formula & symmetry & system & theory & surface energy σ [J m-2] \\
\hline
Bi2O3 & P-421c & (001) surface, 11.1 Å film & PET-OMAD-S (machine-learned potential) & 0.6 \\